BiNbO4 (bismuth niobate) (Cmc21, #36)
functional: r2SCAN meta-GGA
strong-absorption edge at α = 10 × 10⁴ cm⁻¹: 3.639 eV
reflectance at 589 nm: 19.74 %
index of refraction n for 589 nm light: 2.599
extinction coefficient at 589 nm: 0.000
index of refraction n for 193 nm light: 1.951
extinction coefficient at 193 nm: 1.696

HfVSe2S2 (P-3m1), 2 + 2 superlattice
functional: DFT (PBEsol)
density of states N(E) averaged over approximately E_F ± 0.4 eV: 0.525 states/eV per atom
spin polarisation of the electronic states near the Fermi level: 74.19 %
maximum atom-resolved spin moment: 1.564 Bohr magnetons

Ag2Au2SnGeO4 (C2, #5), superlattice, 1/1 stacking
functional: SevenNet-l3i5 (machine-learned potential)
Θ_D (elastic): 177.5 K

wurtzite-derived Mg2SbN3
functional: PET-OMat-S (machine-learned potential)
atomic volume: 13.9 Å3/atom

ZnHg2TeSe2 (Cmc21)
functional: PBEsol+D3
remark: doubtful: it includes the strain energy of another functional's geometry
enthalpy of formation: -0.19 eV/atom

3R-niobium disulfide (R3m, #160)
functional: r2SCAN+D3(BJ)
atomic volume: 19.4 Å3/atom

Ti2CoAl2 (I4mm)
functional: HSE06 hybrid DFT
remark: doubtful: it includes the strain energy of another functional's geometry
enthalpy of formation: -0.38 eV/atom

Mn2B (dimanganese boride) (I4/mcm, #140)
functional: r2SCAN meta-GGA
remark: doubtful: it includes the strain energy of another functional's geometry
enthalpy of formation: -0.13 eV/atom
measured: formation enthalpy -91.6 kJ/mol (tetragonal, 298 K)

In2O3 (indium oxide) (P-3m1, #164)
functional: DSH
calculated bandgap energy: 2.65 eV
measured: In2O3 (Ia-3): band gap 2.6 eV

LaZnAlGaGe (P4mm, #99), superlattice, 1/1 stacking
functional: DFT (PBEsol)
enthalpy of formation: -0.48 eV/atom

CdZr3 (I4/mmm, #139)
functional: r2SCAN meta-GGA
atomic volume: 22.1 Å3/atom

GdZn2Si2 (I4/mmm, #139)
functional: MACE-MPA-0 (machine-learned potential)
atomic volume: 17.5 Å3/atom

Hf2Ti2Te3Se3 (P-1, #2), superlattice, 2/2 stacking
functional: HSE06 hybrid DFT
net magnetic moment μ: 0.21 Bohr magnetons per atom

MgGeSbAs (P-4), 2 + 2 superlattice
functional: r2SCAN meta-GGA
atomic volume: 27.8 Å3/atom

LuKF4 (P4/mmm)
functional: DFT-LDA
enthalpy of formation: -3.87 eV/atom

NaCuMnTeSe (P3m1), 3 + 3 superlattice
functional: BEEF-vdW
atomic volume: 24.0 Å3/atom

CuAgAlFeS4 (P2), 2 + 2 superlattice
functional: DFT (PBEsol)
remark: not the ground state
crystal density: 4.165 g/cm^3
mean NN distance: 2.283 Å
unit-cell edge length a: 5.352 Å
b lattice parameter: 10.56 Å
c: 5.395 Å
interaxial angle β in the conventional cell: 90.02 degrees

MnSeTe, 2D slab, double layer, interlayer rotation 180°, Se–Se eclipsed across the interface
functional: r2SCAN+rVV10
remark: doubtful
work function φ: 4.79 eV

B2AsP (P-4m2, #115), superlattice, 1/1 stacking
functional: MGGAC
remark: doubtful
average electron effective mass: 0.30 m_0

Mg2Zn2Cd2S4TeSe (Cm, #8), superlattice, 1/1 stacking
functional: MACE-MPA-0 (machine-learned potential)
enthalpy of formation: -0.85 eV/atom

InBi (P21/m), 4 + 4 superlattice
functional: DFT (PBEsol)
remark: doubtful
density of states N(E) averaged over approximately E_F ± 0.4 eV: 0.431 states/eV per atom

TaCo4Cu (F-43m, #216)
functional: EAM (force field)
atomic volume: 12.4 Å3/atom

InGaAl2Sb2As2 (P2, #3), superlattice, 1/1 stacking
functional: OFR2
density of states N(E) averaged over approximately E_F ± 0.4 eV: 0.360 states/eV per atom

MgIrRuCoC (Pmm2, #25), superlattice, 4/4 stacking
functional: r2SCAN meta-GGA
enthalpy of formation: -0.02 eV/atom